Computed values

We ran LAK on ZrPd2 [I4/mmm] (r2SCAN structure) (remark: the lattice has imaginary phonons at 295 K in one or more functionals) and found that its ballistic conductance per unit area across the (001) plane is 0.425 ×10¹⁵ S/m², its ballistic conductance per unit area across the (100) plane is 0.621 ×10¹⁵ S/m², its ballistic conductance per unit area across the (110) plane is 0.617 ×10¹⁵ S/m², its ballistic conductance per unit area across the (101) plane is 0.592 ×10¹⁵ S/m² and its ballistic conductance per unit area across the (111) plane is 0.604 ×10¹⁵ S/m². When Bi2Ir2O7 [Fd-3m] (r2SCAN structure) is calculated with DFT (r2SCAN), the ballistic conductance per unit area across the (001) plane is 0.330 ×10¹⁵ S/m², the ballistic conductance per unit area across the (110) plane is 0.333 ×10¹⁵ S/m² and the ballistic conductance per unit area across the (111) plane is 0.314 ×10¹⁵ S/m². We ran DFT (PBEsol) on orthorhombic Sr3Tl5 [Cmcm, no. 63] (after r2SCAN structural relaxation, unit cell with b < a < c) and found that its ballistic conductance per unit area across the (001) plane is 0.283 ×10¹⁵ S/m², its ballistic conductance per unit area across the (100) plane is 0.239 ×10¹⁵ S/m², its ballistic conductance per unit area across the (010) plane is 0.230 ×10¹⁵ S/m², its ballistic conductance per unit area across the (110) plane is 0.249 ×10¹⁵ S/m², its ballistic conductance per unit area across the (101) plane is 0.264 ×10¹⁵ S/m² and its ballistic conductance per unit area across the (011) plane is 0.263 ×10¹⁵ S/m². We ran LAK on orthorhombic NbPd2 [Immm, no. 71] (structure optimized with r2SCAN, axes chosen so that c > b > a) and found that its ballistic conductance per unit area across the (111) plane is 0.993 ×10¹⁵ S/m². When hexagonal Mo5Ge3C [P63/mcm, no. 193] (structure optimized with r2SCAN) is calculated with r²SCAN with spin–orbit coupling, the ballistic conductance per unit area across the (0001) plane is 0.667 ×10¹⁵ S/m², the ballistic conductance per unit area across the (10-10) plane is 0.364 ×10¹⁵ S/m², the ballistic conductance per unit area across the (11-20) plane is 0.369 ×10¹⁵ S/m² and the ballistic conductance per unit area across the (10-11) plane is 0.566 ×10¹⁵ S/m². When orthorhombic Re3B [Cmcm, no. 63] (r2SCAN cell and atomic positions, with b > c > a) is calculated with r²SCAN with spin–orbit coupling, the ballistic conductance per unit area across the (111) plane is 0.846 ×10¹⁵ S/m². When hexagonal LaRh3B2 [P6/mmm, no. 191] (structure optimized with r2SCAN) is calculated with DFT (r2SCAN), the ballistic conductance per unit area across the (0001) plane is 1.08 ×10¹⁵ S/m², the ballistic conductance per unit area across the (10-10) plane is 0.425 ×10¹⁵ S/m², the ballistic conductance per unit area across the (11-20) plane is 0.429 ×10¹⁵ S/m² and the ballistic conductance per unit area across the (10-11) plane is 0.938 ×10¹⁵ S/m². When tetragonal LaIr2As2 [P4/nmm, no. 129] (structure optimized with r2SCAN) is calculated with DFT (r2SCAN), the ballistic conductance per unit area across the (001) plane is 0.263 ×10¹⁵ S/m², the ballistic conductance per unit area across the (100) plane is 0.402 ×10¹⁵ S/m², the ballistic conductance per unit area across the (110) plane is 0.382 ×10¹⁵ S/m², the ballistic conductance per unit area across the (101) plane is 0.397 ×10¹⁵ S/m² and the ballistic conductance per unit area across the (111) plane is 0.380 ×10¹⁵ S/m². We ran hybrid DFT (HSE06) on A15 Mo3Pt [Pm-3n, no. 223] (structure optimized with r2SCAN) (remark: the lattice has imaginary phonons at 295 K in one or more functionals) and found that its ballistic conductance per unit area across the (001) plane is 0.692 ×10¹⁵ S/m², its ballistic conductance per unit area across the (110) plane is 0.758 ×10¹⁵ S/m² and its ballistic conductance per unit area across the (111) plane is 0.795 ×10¹⁵ S/m². When Lu3Ir3Ga8 [Immm] (r2SCAN structure, axes a < b < c) is calculated with hybrid DFT (HSE06), the ballistic conductance per unit area across the (001) plane is 0.232 ×10¹⁵ S/m², the ballistic conductance per unit area across the (100) plane is 0.419 ×10¹⁵ S/m², the ballistic conductance per unit area across the (010) plane is 0.328 ×10¹⁵ S/m², the ballistic conductance per unit area across the (110) plane is 0.405 ×10¹⁵ S/m², the ballistic conductance per unit area across the (101) plane is 0.404 ×10¹⁵ S/m² and the ballistic conductance per unit area across the (011) plane is 0.315 ×10¹⁵ S/m². When cubic LiPtIn2 [Fm-3m, no. 225] (structure optimized with r2SCAN) is calculated with hybrid DFT (HSE06), the ballistic conductance per unit area across the (001) plane is 0.628 ×10¹⁵ S/m², the ballistic conductance per unit area across the (110) plane is 0.611 ×10¹⁵ S/m² and the ballistic conductance per unit area across the (111) plane is 0.642 ×10¹⁵ S/m². We ran LAK on cubic Li2CdGe [Fm-3m, no. 225] (structure optimized with r2SCAN) (remark: the lattice has imaginary phonons at 295 K in one or more functionals) and found that its ballistic conductance per unit area across the (001) plane is 0.546 ×10¹⁵ S/m², its ballistic conductance per unit area across the (110) plane is 0.599 ×10¹⁵ S/m² and its ballistic conductance per unit area across the (111) plane is 0.602 ×10¹⁵ S/m². We ran DFT (r2SCAN) on orthorhombic SrCdGe [Pnma, no. 62] (after r2SCAN structural relaxation, unit cell with b < a < c) (remark: its Fermi surface is small, so slight doping could change this greatly) and found that its ballistic conductance per unit area across the (111) plane is 0.0461 ×10¹⁵ S/m². When hexagonal lithium monoboride [P63/mmc, no. 194] is calculated with TASK (remark: not checked against measurements; the lattice has imaginary phonons at 295 K in one or more functionals), the ballistic conductance per unit area across the (0001) plane is 0.796 ×10¹⁵ S/m², the ballistic conductance per unit area across the (10-10) plane is 0.191 ×10¹⁵ S/m², the ballistic conductance per unit area across the (11-20) plane is 0.195 ×10¹⁵ S/m², the ballistic conductance per unit area across the (10-11) plane is 0.599 ×10¹⁵ S/m² and the orientation-averaged ballistic conductance per unit area is 0.438 ×10¹⁵ S/m². We ran hybrid DFT (HSE06) on beta1-NiZn [P4/mmm] (remark: not checked against measurements) and found that its ballistic conductance per unit area across the (001) plane is 1.05 ×10¹⁵ S/m², its ballistic conductance per unit area across the (100) plane is 0.672 ×10¹⁵ S/m², its ballistic conductance per unit area across the (110) plane is 0.576 ×10¹⁵ S/m², its ballistic conductance per unit area across the (101) plane is 0.778 ×10¹⁵ S/m², its ballistic conductance per unit area across the (111) plane is 0.729 ×10¹⁵ S/m² and its orientation-averaged ballistic conductance per unit area is 0.759 ×10¹⁵ S/m². We ran LAK on elemental silver (structure optimized with r2SCAN) and found that its ballistic conductance per unit area across the (001) plane is 0.855 ×10¹⁵ S/m², its ballistic conductance per unit area across the (110) plane is 0.907 ×10¹⁵ S/m² and its ballistic conductance per unit area across the (111) plane is 0.868 ×10¹⁵ S/m². We ran hybrid DFT (HSE06) on tetragonal CaPtAs [I41md, no. 109] (structure optimized with r2SCAN) and found that its ballistic conductance per unit area across the (001) plane is 0.162 ×10¹⁵ S/m², its ballistic conductance per unit area across the (100) plane is 0.331 ×10¹⁵ S/m², its ballistic conductance per unit area across the (110) plane is 0.375 ×10¹⁵ S/m², its ballistic conductance per unit area across the (101) plane is 0.331 ×10¹⁵ S/m² and its ballistic conductance per unit area across the (111) plane is 0.375 ×10¹⁵ S/m². We ran RPBE on Ca2Pd3Ge [R-3m] (remark: not checked against measurements) and found that its ballistic conductance per unit area across the (0001) plane is 0.453 ×10¹⁵ S/m², its ballistic conductance per unit area across the (10-10) plane is 0.298 ×10¹⁵ S/m², its ballistic conductance per unit area across the (11-20) plane is 0.301 ×10¹⁵ S/m², its ballistic conductance per unit area across the (10-11) plane is 0.317 ×10¹⁵ S/m² and its orientation-averaged ballistic conductance per unit area is 0.361 ×10¹⁵ S/m². We ran hybrid DFT (HSE06) on D022 Al3V [I4/mmm] (D022 structure) (remark: not checked against measurements) and found that its ballistic conductance per unit area across the (001) plane is 0.0575 ×10¹⁵ S/m², its ballistic conductance per unit area across the (100) plane is 0.0408 ×10¹⁵ S/m², its ballistic conductance per unit area across the (110) plane is 0.0388 ×10¹⁵ S/m², its ballistic conductance per unit area across the (101) plane is 0.0458 ×10¹⁵ S/m², its ballistic conductance per unit area across the (111) plane is 0.0427 ×10¹⁵ S/m² and its orientation-averaged ballistic conductance per unit area is 0.0476 ×10¹⁵ S/m². We ran hybrid DFT (HSE06) on rhombohedral BaPb3 [R-3m, no. 166] (structure optimized with r2SCAN) and found that its ballistic conductance per unit area across the (0001) plane is 0.482 ×10¹⁵ S/m², its ballistic conductance per unit area across the (10-10) plane is 0.266 ×10¹⁵ S/m², its ballistic conductance per unit area across the (11-20) plane is 0.262 ×10¹⁵ S/m² and its ballistic conductance per unit area across the (10-11) plane is 0.274 ×10¹⁵ S/m². We ran DFT (r2SCAN) on tetragonal HfGeTe [P4/nmm, no. 129] (structure optimized with r2SCAN) and found that its ballistic conductance per unit area across the (001) plane is 0.0605 ×10¹⁵ S/m², its ballistic conductance per unit area across the (100) plane is 0.319 ×10¹⁵ S/m², its ballistic conductance per unit area across the (110) plane is 0.295 ×10¹⁵ S/m², its ballistic conductance per unit area across the (101) plane is 0.301 ×10¹⁵ S/m² and its ballistic conductance per unit area across the (111) plane is 0.286 ×10¹⁵ S/m². We ran DFT (r2SCAN) on Ni3Ti-type ZrPt3 (structure optimized with r2SCAN) and found that its ballistic conductance per unit area across the (0001) plane is 0.164 ×10¹⁵ S/m², its ballistic conductance per unit area across the (10-10) plane is 0.101 ×10¹⁵ S/m², its ballistic conductance per unit area across the (11-20) plane is 0.101 ×10¹⁵ S/m² and its ballistic conductance per unit area across the (10-11) plane is 0.118 ×10¹⁵ S/m². When Ga [Cmcm] (r2SCAN structure, axes a < c < b) is calculated with LAK (remark: the lattice has imaginary phonons at 295 K in one or more functionals), the ballistic conductance per unit area across the (111) plane is 1.05 ×10¹⁵ S/m². When hexagonal Hf3Nb2Ga3 [P63/mcm, no. 193] (structure optimized with r2SCAN) is calculated with DFT (r2SCAN), the ballistic conductance per unit area across the (0001) plane is 0.253 ×10¹⁵ S/m², the ballistic conductance per unit area across the (10-10) plane is 0.209 ×10¹⁵ S/m², the ballistic conductance per unit area across the (11-20) plane is 0.212 ×10¹⁵ S/m² and the ballistic conductance per unit area across the (10-11) plane is 0.257 ×10¹⁵ S/m².